Computed values

Formula & Symmetry & System & Theory & Remark & Result \\
\hline
hexagonal La$_2$O$_3$ & - & N atom occupying an O lattice site next to a Ge atom occupying a La lattice site, charge +2, on the O site with 4 La at 2.37 to 2.45 Å, atom: Ge with 3 O at 1.79 to 1.81 Å and 1 N at 1.86 Å, part of the defect & PBEsol ΔSCF on r2SCAN geometries & such values missed their lab check & Ge 2p core-level binding energy shift relative to substitutional Ge on the La site in charge state +1 -0.20 eV \\
diamond-cubic Ge & Fd-3m & Ga on Ge's site next to Si on Ge's site, at the measured lattice, charge -1, atom: Ge with 1 Ga at 2.43 Å and 3 Ge at 2.44 to 2.45 Å, 2.4 Å from the defect & r2SCAN ΔSCF & such values missed their lab check; one k-point can split like atoms by about 0.3 eV & Ge 2p BE shift vs. pristine crystal -0.52 eV; initial-state Ge 2p binding-energy shift with respect to the pristine crystal -0.51 eV; core-hole screening component of the germanium 2p XPS chemical shift vs. the defect-free crystal -0.01 eV \\
Si$_{0.5}$Ge$_{0.5}$ biaxially strained to match the underlying Si(001) substrate & - & Ge atom (bonded to 3 Si at 2.40 to 2.55 Å; 2.1 Å from the defect's centre; 7.7 Å into the Si0.5Ge0.5 from the other interface) at a Si vacancy (charge 0; 7.7 Å into the Si0.5Ge0.5 from the interface) in a stack & r2SCAN ΔSCF on HSE06 geometries & atoms' shifts narrowly missed their lab check; one small model of the interface & Ge 2p core-level shift relative to the same atom in the defect-free structure -0.20 eV \\
(001)Ge/HfO$_2$ structure & - & Ge atom (bonded to 1 P at 2.40 Å and 3 Ge at 2.44 to 2.47 Å; bonded to the added P; 1.9 Å into the Ge from the interface) at a Ge dangling bond (backed by two Ge and one O) with P in place of the Ge (charge 0; 0.3 Å into the Ge from the interface) in a stack & PBEsol ΔSCF on HSE06 geometries & atoms' shifts narrowly missed their lab check; one small model of the interface; includes a wider rearrangement of the stack & Ge 2p core-level shift relative to the same atom in the defect-free structure 0.04 eV; Ge 2p initial-state shift referenced to the same atom without the defect 0.02 eV; final-state contribution to the Ge 2p core-level shift relative to the same atom without the defect 0.02 eV \\